Calculations on BaZnPb3 [Pm-3m] with r2SCAN yield a magnetic moment of 0.00 μB per atom.

Calculations on CsLuO2 [I-42d] with r2SCAN yield a magnetic moment of 0.00 μB per atom.

In the lab, ThFe3 (R-3m) shows a saturation moment per atom of 1.03 μB (PuNi3 type, 0 K). Calculations on PuNi3-type ThFe3 [R-3m] with r2SCAN yield a magnetic moment of 1.62 μB per atom.

Calculations on Ni4Ga3 [R-3] with r2SCAN yield a magnetic moment of 0.00 μB per atom.